1. NbNi (space group R-3m): r²SCAN shear modulus 96 GPa, Young's modulus 249 GPa; vs experiment: NbNi (amorphous): Young's modulus 129.4 GPa
2. La3RuSi3 (space group C2/m, no. 12): r²SCAN shear modulus 41 GPa, Young's modulus 102 GPa
3. Ti2ReB2 (space group P4/mbm): r²SCAN shear modulus 203 GPa, Young's modulus 484 GPa
4. CoNb3S6 (space group P6322, no. 182): r²SCAN shear modulus 62 GPa, Young's modulus 151 GPa
5. N6Nb5 (space group P63/mcm, no. 193): r²SCAN shear modulus 165 GPa, Young's modulus 416 GPa
6. PS3Th4 (space group Pm-3m, no. 221): r²SCAN shear modulus 45 GPa, Young's modulus 121 GPa
7. LaAg2GaGe (space group P4/nmm): r²SCAN shear modulus 36 GPa, Young's modulus 96 GPa
8. NaCe(SO4)2·H2O (space group P32, no. 145): r2SCAN+U shear modulus 26 GPa, Young's modulus 68 GPa
9. Mg3AlN (space group Pm-3m): r²SCAN shear modulus 57 GPa, Young's modulus 137 GPa
10. NpO6Ti2 (space group C2/m, no. 12): r2SCAN+U shear modulus 71 GPa, Young's modulus 186 GPa
11. ZrPdSn (space group F-43m): r2SCAN+rVV10 shear modulus 63 GPa, Young's modulus 164 GPa
12. Se3Zr2 (space group C2/m, no. 12): r2SCAN+rVV10 shear modulus 44 GPa, Young's modulus 110 GPa
13. MnNi3 (space group I4/mmm): r²SCAN shear modulus 97 GPa, Young's modulus 248 GPa
14. Ba3I2S4 (space group C2/m, no. 12): r2SCAN+rVV10 shear modulus 8 GPa, Young's modulus 20 GPa
15. Al5Co (space group I4/mcm, no. 140): r²SCAN shear modulus 57 GPa, Young's modulus 145 GPa
16. rhombohedral BiFeO3 (space group R3c): r2SCAN+U shear modulus 45 GPa, Young's modulus 118 GPa
17. BaH4Mg (space group Cmcm, no. 63): r²SCAN shear modulus 31 GPa, Young's modulus 73 GPa
18. ZrVGe (space group I4/mmm): r²SCAN shear modulus 85 GPa, Young's modulus 210 GPa
19. LaNbSi3 (space group P63/mmc, no. 194): r²SCAN shear modulus 80 GPa, Young's modulus 196 GPa
20. Ca3Ga5 (space group Cmcm, no. 63): r²SCAN shear modulus 40 GPa, Young's modulus 95.4 GPa
21. Rb2GeTeO6 (space group R3): r²SCAN shear modulus 40 GPa, Young's modulus 100 GPa
22. Ba2HfO4 (space group I4/mmm): r²SCAN shear modulus 62 GPa, Young's modulus 159 GPa
23. AgIn2Te3I (space group Cm): r2SCAN+rVV10 shear modulus 10 GPa, Young's modulus 27 GPa
24. ordered CdTe0.25S0.75 (space group Pmn21, no. 31): r2SCAN+rVV10 shear modulus 15 GPa, Young's modulus 41.3 GPa